Calculated properties

PbMn3 (No. 194) | MACE-MPA-0 (machine-learned potential) | bulk modulus 14 GPa
Zn3RhGa2 (Immm) | DFT (PBEsol) | bulk modulus 96 GPa
Sn4Au3CuSb4 (No. 215) | DFT (PBEsol) | bulk modulus 78 GPa
Pd2IrNb3 (No. 123) | DFT (PBEsol) | bulk modulus 231 GPa